DFT results

Task: estimate the HSE06 result for the Ru3Pt2Ni (11-20) surface (P3m1) (6.8 Å film).
Answer: electronic DOS in a window of about ±0.2 eV centered on the Fermi energy 0.780 states/eV per atom